Crystal & Symmetry & System & Functional & Remark & Result \\
\hline
amorphous oxide with a metal composition of In:Ga:Zn = 1:4:1 & - & O atom (bonded to 3 Ga; 3.44 Å from the defect) at an O vacancy (charge 0; the missing O was bonded to 3 Ga; nearest metals Ga at 1.5 Å, Ga at 1.6 Å, Ga at 2.6 Å, Ga at 3.5 Å and Zn at 3.5 Å) & LAK on r2SCAN geometries & such values missed their lab check; a learned potential made the glass & C_Q(¹⁷O) 4.92 MHz \\
gas-phase protolysis Ni(acac)2 + (CH3)3CNH2 → Ni((CH3)3CNH)(acac) + Hacac & - & Hacac: acetylacetone (enol), acac: acetylacetonate & ωB97X-D3(BJ) & - & r(Ni–N) for the bond formed in the first product 1.78 angstrom; Ni–N Mayer bond order in the first product (new bond) 1.09; charge on Ni in the first product from Hirshfeld population analysis 0.32 e; H–O internuclear separation for the new bond in the second-listed product 1.01 angstrom; MBO of the newly formed H–O bond in product 2 0.86 \\
wurtzite gallium nitride & P6$_{3}$mc & hydrogen–vacancy complex (H$_{i}$–V$_{N}$), charge +2, atom: Ga with 3 N at 1.88 Å, 2.3 Å from the defect & HSE06 ΔSCF on r2SCAN geometries & such values missed their lab check, which had only other elements; the H fills the vacancy & Ga 2p binding energy shift with respect to the pristine bulk 1.60 eV \\
inverse spinel zinc orthostannate & P4$_{1}$22 & substitutional palladium on the tin site, dopant-favourable growth limit, (Δμ_Pd, Δμ_Sn) = (-0.08, -3.41) eV with respect to the elements & r2SCAN with HSE06 band edges & the defect may not keep this charge in a larger cell; not checked against measurements & E$_{f}$(q = -2, E$_{F}$ = E$_{VBM}$) 7.39 eV \\
O diffusion along the Σ7 (21-30)[0001] symmetric tilt grain boundary in hcp Ru & - & - & r2SCAN & this method missed its lab check & diffusion barrier of interstitial O along [0001] 0.70 eV; diffusion barrier of interstitial O along [4$\bar{5}$10] 2.26 eV \\
monolayer of MoS2, then modified (added F: 2.9 per nm²) & - & recoil ejection of MoF3S from the surface, kick along the outward normal to the group MoF3S as a whole, which has 1 Mo-S bond to the surface and whose Mo lies 1.57 Å below the highest atom, 1.40 nm² cell at 0 K & r2SCAN molecular dynamics & not checked against measurements & estimated asymptotic outward kinetic energy of MoF$_{3}$S for an initial recoil energy of 2.295 eV 0.09 eV; estimated asymptotic outward kinetic energy of MoF$_{3}$S for an initial recoil energy of 2.387 eV 0.23 eV; estimated asymptotic outward kinetic energy of MoF$_{3}$S for an initial recoil energy of 3.127 eV 0.92 eV \\
an O vacancy near the interface of SiO2 on Si0.75Ge0.25(110) strained to Si & - & 5.1 Å into the amorphous SiO2 from interface 1, at a site bonded to 2 Si & HISS & one site in one model; one charge is only metastable; the carrier is trapped on other atoms nearby; its rebonding leaves an atom further out short of a bond; the defect moves or rebonds away from this site; the same calculation in HSE06 missed its lab check & E(+1/0) − E$_{V}$, with E$_{V}$ of Si$_{0.75}$Ge$_{0.25}$ -1.09 eV \\
gallium antimonide & F$\bar{4}$3m & shear plane (110), shear direction [001], remaining stresses zero & r2SCAN & - & strain perpendicular to the slip plane at a shear strain of 21% 0.7 %; strain perpendicular to the slip plane at a shear strain of 24.5% 1.4 %; strain perpendicular to the slip plane at a shear strain of 28% 2.3 %; strain perpendicular to the slip plane at a shear strain of 29.5% 3.2 %; strain perpendicular to the slip plane at a shear strain of 31.5% 4.7 % \\
amorphous Al$_{2}$O$_{3}$ on an amorphous In$_{3}$GaZn$_{2}$O$_{8}$ substrate & - & O vacancy with added NH (charge +6; 0.6 Å into the amorphous In3GaZn2O8 from the interface; nearest its centre are H at 0.5 Å, N at 0.5 Å and O at 1.6 Å) in a stack & PBEsol on HSE06 geometries & atoms' shifts narrowly missed their lab check; one small model of the interface; includes a wider rearrangement of the stack; an unsure alignment; atoms move off their sites; the passivant doesn't stay bonded at the defect & average initial-state O 1s BE shift due to the defect for the 2 atoms in the lower-valued of 2 groups 1.6 Å from its center 3.45 eV; change in O 1s binding energy on introducing the defect (initial-state model, single atom, higher in value of 2 kinds of site 1.6 Å from the defect centre) 3.65 eV; defect-induced O 1s core-level binding-energy shift without final-state effects, for an individual atom 2.5 Å from the defect centre 0.22 eV; defect-induced Al 2p core-level binding-energy shift without final-state effects, for an individual atom 3.0 Å from the defect centre 0.78 eV; initial-state Ga 2p core-electron binding energy shift (ΔCEBE) induced by the defect on one atom lying 3.0 Å from its centre, the lower in value of 2 classes at that radius 1.58 eV; change in Ga 2p binding energy on introducing the defect (initial-state model, single atom, higher in value of 2 kinds of site 3.0 Å from the defect centre) 1.66 eV \\
amorphous oxide with a metal composition of In:Ga:Zn = 4:2:3 & - & Ga atom (neighbours O at 1.82 and 1.97 Å; H at 1.68 Å; nearest metal Zn at 2.76 Å; 1.68 Å from the defect) with the most spin in its sphere at an O vacancy holding one H (charge 0; as H on metal; the missing O was bonded to 1 In, 1 Ga and 1 Zn; nearest metals Ga at 2.1 Å, Zn at 2.2 Å, In at 2.5 Å, Zn at 3.0 Å and Zn at 3.5 Å) & HSE06 on r2SCAN geometries & a learned potential made the glass; it may ionize in a larger cell; this form is never the stable one in HSE06 & s-orbital spin population in the atom's PAW sphere 0.147 electrons; p contribution to the atom's net spin in its projector augmented-wave (PAW) sphere 0.124 electrons; local d spin magnetization in the PAW sphere 0.002 electrons \\
amorphous oxide with a metal composition of In:Ga:Zn = 3:2:1 & - & O atom (bonded to 2 Ga and 1 Zn; 3.22 Å from the defect) at an O vacancy (charge 0; the missing O was bonded to 1 In, 1 Ga and 1 Zn; nearest metals Zn at 1.5 Å, Ga at 1.7 Å, In at 2.5 Å, In at 3.1 Å and Ga at 3.4 Å) & r2SCAN & not checked against measurements; a learned potential made the glass; with the core hole its sign may differ & initial-state O 1s core-level shift (CLS) from the mean O binding energy in the defect-free film -0.05 eV; O 1s BE shift (initial state only, same atom, defective minus pristine) -0.18 eV \\
V_O with 2 N substituting for 2 adjacent O, near the amorphous Al$_{2}$O$_{3}$/amorphous InGaZnO$_{4}$ interface & - & within non-crystalline Al$_{2}$O$_{3}$, 1.2 Å from interface no. 1 & HSE06 & one site in one model; shallow levels aren't counted; includes a wider rearrangement of the stack; a more oxidized form may be more stable & stable charge state at the a-InGaZnO$_{4}$ VBM 5 e \\
the reaction Hf(NH3)Cp2Cl* → Hf(NH2)Cp2Cl* + H* on Hf/N-terminated HfN(100) & - & - & rev-vdW-DF2 & - & d$_{TS}$(N-H), breaking bond 1.33 angstrom; modulus of the imaginary harmonic frequency of the transition structure on a rigid slab 1261 cm⁻¹; Bader charge on the adsorbate in the transition state (net) -0.25 e; zero-point vibrational energy correction to the forward reaction barrier -0.09 eV \\
the reaction Si2Cl6* → SiCl2SiCl3* + Cl* on Si-terminated NiSi2(111) precovered with 7.8 Cl per nm² & - & 1.15 nm² cell & harmonic transition-state theory on optB88-vdW//rev-vdW-DF2 & the same calculation in rev-vdW-DF2 missed its lab check on clean surfaces' barriers; the surface itself rearranges; the layer rearranges into a higher form than its reference, and a lower one may exist; the saddle is mainly another motion than the bond's breaking; may be too fast, as any rise to the separated fragments isn't counted & log10 k$_{fwd}$ (s⁻¹) at 200 °C -19.8; log10 k$_{fwd}$ (s⁻¹) at 300 °C -14.1; log10 k$_{fwd}$ (s⁻¹) at 400 °C -10.2; base-10 logarithm of the reaction probability per incident gas molecule at 300 °C, if not blocked by the layer -27.0 \\
AlN(10$\bar{1}$0) clean surface & - & reaction GaCl3(g) → GaCl2* + Cl* (dissociative adsorption; GaCl2 goes to the N atom and Cl to the Al atom) at two top atoms that face each other across a trough (bare Al and bare N), periodic surface cell, 1.23 nm² & rev-vdW-DF2//r2SCAN+rVV10 & not checked against measurements & adsorption energy before reaction (negative if bound) -3.64 eV \\
amorphous In-Ga-Zn oxide (In:Ga:Zn = 2:3:1) & - & In atom (with a share of the trapped electrons; neighbours O at 2.10, 2.10 and 2.10 Å; nearest metal In at 2.83 Å; 2.84 Å from the defect) at interstitial H (charge -1; as a hydroxyl; nearest metals In at 2.6 Å, Ga at 2.6 Å, In at 2.7 Å, Ga at 2.8 Å and In at 2.8 Å) & r2SCAN & not checked against measurements; a learned potential made the glass; metals trap two of the electrons, and in HSE06 such forms are almost never as stable as charge +1; includes a lasting rearrangement of the glass; without the cell's charged background, about 0.2 eV higher per unit of positive charge; with the core hole its sign may differ & initial-state In 1s core-level shift (CLS) from the mean In binding energy in the defect-free film 0.06 eV; In 1s BE shift (initial state only, same atom, defective minus pristine) 0.36 eV \\
a-SiOCN containing 11 at.% H (Si$_{40}$O$_{40}$N$_{18}$C$_{10}$H$_{14}$ cell) & - & reaction Si-O + HCl → Si-Cl + H-O of one molecule with one Si-O bond, in the activated complex formed at one typical bond 1.62 Å long, with 3 O and 1 N around the attacked silicon and 2 Si around the outgoing oxygen at 120° to the bond & r2SCAN+rVV10 & the glass is a bond-switching model; the attacked bond doesn't fully break; a higher saddle may lie on the way & atoms-in-molecules (AIM) charge on the Si undergoing attack 3.18 e; Bader effective charge of the departing O atom -1.54 e; Bader charge on the Cl atom of the molecule -0.74 e; Bader charge on the transferred H atom 0.69 e \\
Si (Fd-3m) with Ti on 3.12% of the Si sites (1.5×10²¹ cm⁻³) & - & periodic array of neutral dopants, at the undoped r2SCAN lattice, no spin-orbit coupling & LAK on r2SCAN geometries & not checked against measurements & mean energy of the Ti d level in the valence band (above the valence band edge) -0.49 eV; bottom of the Ti d level in the valence band (above the valence band edge) -1.25 eV; top of the Ti d level in the valence band (above the valence band edge) -0.070 eV; filling of the Ti d level in the valence band 100 %; share on Ti of the Ti d level in the valence band 34 % \\
heterobilayer of PtSSe over GaS, AbbA BcA stacked, with the PtSSe layer's S, Pt and Se planes in that order going up & - & stacking notation starts at the bottom, capitals mark anions, common in-plane lattice imposed on the layers & rev-vdW-DF2 with spin-orbit coupling & not checked against measurements & theoretical band-gap energy 1.06 eV \\
O monovacancy near the interface of ZnO(11$\bar{2}$0) capped with amorphous Al$_{2}$O$_{3}$ & - & a-Al$_{2}$O$_{3}$ side, 3.5 Å from interface 2, site with 3 Al nearest neighbors & HSE06 & one site in one model & total spin magnetic moment (q = 0) 0.00 Bohr magnetons; d$_{min}$(Al–Al) across the vacancy, q = 0 2.66 angstrom \\
Zr at the coincidence interface of Ru(0001) with Ta-terminated WC-type TaN(0001) & - & one solute atom per 1.01 nm², matched at 16:13 surface cells, rotated by 13.9°, TaN strained by 2.2% and 2.2% & PBEsol & the same calculation in r2SCAN missed its lab check; an idealized interface, with no sites tried inside the TaN; the conductor would break within itself first & change in Griffith work of interfacial separation per solute atom (Rice-Wang, negative if embrittling), solute on the ruthenium fracture surface -1.30 eV \\
EtSH adsorbed on Cu(100), with half a layer of Cl in fourfold hollows (c(2×2)) & - & intact molecule, surface coverage 0.99 nm^-2 & r2SCAN+rVV10 & not checked against measurements & adsorption energy (negative if bound) -0.31 eV \\
rhombohedral LaAlO3 & R-3c & N on O's site next to a vacancy of Al, in its lowest form at each charge & r2SCAN & rough, as the host's stress is far from linear; the pair may not be bound; the supercell may bias an open shell's anisotropy; not checked against measurements & dΔE_f/dε for (001) in-plane biaxial strain (positive in tension), q = -3, ε$_{F}$ = 0 at the VBM -225 meV/%; lowest slope of formation energy vs. tensile strain among defect orientations, uniaxial stress along [100], charge -3, Fermi level at the valence band maximum -61 meV/%; maximum strain derivative of the defect formation energy over orientations, uniaxial tension along [100], charge state -3, Fermi level at the VBM -33 meV/% \\
SiH3Cl adsorbed on bare monoclinic ZrO2(-111) & - & coverage 0.75 per nm², intact & r2SCAN+rVV10 & at best metastable, as a reacted form is lower in r2SCAN+rVV10 & distortion energy of the surface on adsorption 1.12 eV; E$_{def}$(adsorbate) 2.49 eV; interaction energy (E$_{int}$) of the distorted fragments, adsorbate and surface -4.68 eV; dispersion component of the adsorption energy from the nonlocal correlation functional -0.35 eV; adsorption ΔZPE 0.05 eV; highest normal-mode wavenumber of the adsorbate in the harmonic approximation 2159 cm⁻¹ \\